Task: estimate the transition-state theory on r²SCAN+rVV10 (no better than guessing on published processes) result for the initial uptake of tetrakis(tert-butoxo)hafnium with no inhibitor on TiN(111) with a full O layer on the sites of the next N layer and one third of the O terminated by H, versus amorphous HfO2 (6.7 OH/nm²) (precursor at 10 Pa) (remark: this method missed its lab check on sticking probabilities; first steps on ideal surfaces, not a film's selectivity; one patch of a glass that a learned potential made; this approach missed its lab check on selectivity).
Answer: lg of the uptake rate on surface-oxidised TiN relative to that on HfO2, at 150 °C 0.0, lg of the uptake rate on surface-oxidised TiN relative to that on HfO2, at 250 °C 0.0 and lg of the uptake rate on surface-oxidised TiN relative to that on HfO2, at 350 °C -0.3